{"formula": "RhCsSe₂(112̄0) surface", "sg": "P3̄m1, no. 164", "case": "9.7 Å thin film", "xc": "HSE06 hybrid DFT", "ionization potential (IP) [eV]": 3.4}
{"formula": "Cu₄FeSe₄", "sg": "I4̄2m, no. 121", "xc": "HSE06 hybrid DFT", "magnetic moment [μB/atom]": 0.4}
{"formula": "AuBa₄PSeS", "sg": "Pm, no. 6", "xc": "r2SCAN meta-GGA", "formation enthalpy [eV/atom]": -1.7}
{"formula": "Nb9Te4Se2", "sg": "C2/m", "xc": "rev-vdW-DF2", "volume [Å³ per atom]": 22}